{"formula": "RbAl(NH2)4", "sg": "P4/n", "xc": "r²SCAN+rVV10", "energy separation ΔE to the next valence band [eV]": 0.00}
{"formula": "TlLaSiS₄", "sg": "P2₁", "xc": "r²SCAN+rVV10", "energy separation ΔE to the next valence band [eV]": 0.00}
{"formula": "Ba₂ScO₃Cl", "sg": "P4/nmm", "xc": "r2SCAN", "energy separation ΔE to the next valence band [eV]": 0.00}
{"formula": "C₆H₁₀S", "sg": "C2/c", "xc": "r²SCAN+rVV10", "energy separation ΔE to the next valence band [eV]": 0.00}
{"formula": "Cs₂LiLa(BO₃)₂", "sg": "Pbcm", "xc": "r2SCAN", "energy separation ΔE to the next valence band [eV]": 0.00}
{"formula": "Hg₆Si₂O₇", "sg": "C2/m", "xc": "r2SCAN", "energy separation ΔE to the next valence band [eV]": 0.35}
{"formula": "LaMg₃P₃", "sg": "P6₃/mmc", "xc": "r2SCAN", "energy separation ΔE to the next valence band [eV]": 0.00}
{"formula": "Pb₄ScTa₃O₁₃", "sg": "R3m", "xc": "r2SCAN", "energy separation ΔE to the next valence band [eV]": 0.00}
{"formula": "RbCaBr₃", "sg": "Pnma", "xc": "r²SCAN+rVV10", "energy separation ΔE to the next valence band [eV]": 0.00}
{"formula": "C14H16O2", "sg": "P-1", "xc": "r²SCAN+rVV10", "energy separation ΔE to the next valence band [eV]": 0.19}
{"formula": "NHS₂O₄F₂", "sg": "P2₁", "xc": "r²SCAN+rVV10", "energy separation ΔE to the next valence band [eV]": 0.00}
{"formula": "Tl₅At₂F₃", "sg": "C2/m", "xc": "r²SCAN+rVV10", "energy separation ΔE to the next valence band [eV]": 0.48}
{"formula": "LiPbNpO₅", "sg": "C2/c", "xc": "r2SCAN", "energy separation ΔE to the next valence band [eV]": 0.10}
{"formula": "Rb₂BeGeO₄", "sg": "Fddd", "xc": "r2SCAN", "energy separation ΔE to the next valence band [eV]": 0.00}
{"formula": "ordered BaTe₀.₅S₀.₅", "sg": "P6₃/mmc", "xc": "r²SCAN+rVV10", "energy separation ΔE to the next valence band [eV]": 0.00}
{"formula": "C₆H₂₂B₁₀Ge₂", "sg": "P2/c", "xc": "r²SCAN+rVV10", "energy separation ΔE to the next valence band [eV]": 0.00}